DFT results

According to hybrid DFT (HSE06), an Al vacancy near the interface of SiO2 on the polar faces of Al0.25Ga0.75N (Al0.25Ga0.75N side of interface 1 (metal face (0001), against SiO2), 3.1 Å deep, coordinated by 4 N) (remark: one site in one model; this method missed its lab check) has an isotropic HFCC (14N) of the atom with the largest spin population, charge state -1 of 15.0 MHz.
According to hybrid DFT (HSE06), an O vacancy with added N near the interface of amorphous Al2O3 on amorphous InGaZnO4 (6.6 Å into the amorphous InGaZnO4 from interface 2) (remark: one site in one model; the defect moves or rebonds away from this site; this method missed its lab check) has an isotropic HFCC (14N) of the atom with the largest spin population, charge state +3 of 15.3 MHz.
At the hybrid DFT (HSE06) level, an Al vacancy near the interface of Si3N4 on the polar faces of Al0.25Ga0.75N (3.9 Å into the Al0.25Ga0.75N from interface 2, the N face, (000-1), of Al0.25Ga0.75N against Si3N4, at a site bonded to 4 N) (remark: one site in one model; this method missed its lab check) shows an isotropic HFCC (14N) of the atom with the largest spin population, charge state -1 of 18.0 MHz.
According to hybrid DFT (HSE06), gallium vacancy near the heterointerface of pseudomorphic Al0.25Ga0.75N grown on GaN(0001) (d = 1.0 Å into Al0.25Ga0.75N from interface 2, (000-1) N-face of GaN abutting Al0.25Ga0.75N, NN: 4 N) (remark: one site in one model; the defect moves or rebonds away from this site; this method missed its lab check) has an isotropic HFCC (14N) of the atom with the largest spin population, charge state +4 of 30.7 MHz.